## Al3 Nb1 [I4/mmm], D022 structure, in shear on (001) along [010], other stresses relaxed
DFT-PBEsol results
remark: past the first instability in r2SCAN
Cauchy shear stress at 24.5% shear strain: 18.7 GPa
Cauchy shear stress at 28% shear strain: 19.4 GPa
Cauchy shear stress at 31.5% shear strain: 19.5 GPa
Cauchy shear stress at 35% shear strain: 19.1 GPa

## Ga1 Sb1 [F-43m], under a constant hydrostatic pressure of 8 GPa, in shear on (111) along [11-2], other stresses relaxed, stress and strain counted from the hydrostatic state
DFT-PBEsol results
Cauchy shear stress at 21% shear strain: 2.26 GPa

## Sb2 Te3 [R-3m], tetradymite structure, in shear on (0001) along [2-1-10], other stresses relaxed
optB88-vdW results
Cauchy shear stress at 1.4% shear strain: 0.25 GPa
Cauchy shear stress at 3.5% shear strain: 0.54 GPa
Cauchy shear stress at 4.4% shear strain: 0.60 GPa
Cauchy shear stress at 5.2% shear strain: 0.63 GPa
Cauchy shear stress at 6.1% shear strain: 0.62 GPa
Cauchy shear stress at 7% shear strain: 0.59 GPa

## Re [P63/mmc], in shear on (10-10) along [-12-10], other stresses relaxed
RPBE results
remark: in r2SCAN the structure is unstable, or nearly so, even before it's strained
Cauchy shear stress at 1.4% shear strain: 2.30 GPa
Cauchy shear stress at 3.5% shear strain: 5.68 GPa
Cauchy shear stress at 7% shear strain: 10.2 GPa
Cauchy shear stress at 10.5% shear strain: 12.4 GPa
Cauchy shear stress at 14% shear strain: 14.2 GPa
Cauchy shear stress at 17.5% shear strain: 14.6 GPa

## Al2 Cu1 [I4/mcm], C16 structure, in shear on (110) along [001], other stresses relaxed
RPBE results
remark: past the first instability in r2SCAN
Cauchy shear stress at 24.5% shear strain: 6.63 GPa
Cauchy shear stress at 25.4% shear strain: 6.64 GPa
Cauchy shear stress at 26.2% shear strain: 6.66 GPa
Cauchy shear stress at 28% shear strain: 6.81 GPa
Cauchy shear stress at 31.5% shear strain: 7.21 GPa
Cauchy shear stress at 33.8% shear strain: 7.29 GPa

## Si3N4 [P31c], α-Si3N4-type structure, in shear on (0001) along [11-20], other stresses relaxed
DFT-PBEsol results
remark: the indices depend on the axes' setting, which may be turned 180° about c from the usual one
Cauchy shear stress at 1.4% shear strain: 1.70 GPa
Cauchy shear stress at 3.5% shear strain: 4.25 GPa
Cauchy shear stress at 7% shear strain: 8.51 GPa
Cauchy shear stress at 10.5% shear strain: 12.8 GPa
Cauchy shear stress at 14% shear strain: 17.0 GPa
Cauchy shear stress at 17.5% shear strain: 21.3 GPa

## Cd1 Te1 [F-43m], in shear on (001) along [110], other stresses relaxed
DFT-PBEsol results
Cauchy shear stress at 1.4% shear strain: 0.28 GPa
Cauchy shear stress at 3.5% shear strain: 0.69 GPa
Cauchy shear stress at 7% shear strain: 1.39 GPa
Cauchy shear stress at 10.5% shear strain: 2.03 GPa
Cauchy shear stress at 14% shear strain: 2.65 GPa
Cauchy shear stress at 17.5% shear strain: 3.19 GPa

## Si3 Ti5 [P63/mcm], Mn5Si3-type structure, in shear on (01-10) along [0001], other stresses relaxed
DFT (r2SCAN) results
Cauchy shear stress at 21% shear strain: 17.5 GPa
Cauchy shear stress at 22.8% shear strain: 17.9 GPa
Cauchy shear stress at 24.5% shear strain: 18.0 GPa
Cauchy shear stress at 25.4% shear strain: 17.8 GPa
Cauchy shear stress at 26.2% shear strain: 17.1 GPa
Cauchy shear stress at 28% shear strain: 15.7 GPa